Calculated properties

## Ba2BiInSe5 (Cmc21)
r2SCAN+rVV10 results
incompressibility: 41 GPa

## FePd8Al2 (C2/m)
r²SCAN results
incompressibility: 172 GPa

## Sr4SiP4 (P-43n)
r2SCAN+rVV10 results
incompressibility: 55 GPa

## Mg5Ti13O30 (Cm)
r2SCAN+U results
incompressibility: 176 GPa

## BaSr2Pt9 (R-3m)
r²SCAN results
incompressibility: 146 GPa

## Ni5GeSe2 (I4/mmm)
r2SCAN+rVV10 results
incompressibility: 62 GPa

## Ba3Nb5O15 (P4/mbm)
r²SCAN results
incompressibility: 171 GPa

## Bi2Te2O5(TeO3)2 (P21/c)
r²SCAN results
incompressibility: 40 GPa